Simulation summary

Ru5Rh7 (P2/m, no. 10), Pd substituting for Rh (next to 5 Rh and 7 Ru), 1-in-14 replacement by HISS => density of electronic states g(E) within roughly 0.4 eV on either side of the Fermi level 0.695 states/eV per atom
FeAl3 (P4_2/mnm, no. 136) by EAM (force field) => V/N 18 Å³/atom
Hf4FeSi (P4/mcc, no. 124), (110)-oriented surface, 9.0 Å thick film by mBEEF => density of electronic states g(E) within roughly 0.2 eV on either side of the Fermi level 0.941 states/eV per atom
MnV2Co6Ge3 (Immm, no. 71) by PBEsol+DMFT => largest persistent d-electron local moment in the paramagnet 3.527 μB, largest instantaneous d-shell magnetic moment 3.680 μB
Ni6SnTeSe (I4mm, no. 107) by r2SCAN => V/N 14 Å³/atom
Ir4Pt5 (I4/mmm), (110) surface, 11.7 Å film by HSE12s => electron work function 5.8 eV
Cu2Pd8Pt (C2/m, no. 12) by PBEsol => density of electronic states g(E) within roughly 0.4 eV on either side of the Fermi level 1.357 states/eV per atom
Ga3P2As (Cc, no. 9) by DD-RSH-CAM => computed largest Eg near the Fermi energy 2.175 eV, computed energy separation between the highest filled and lowest empty states 2.175 eV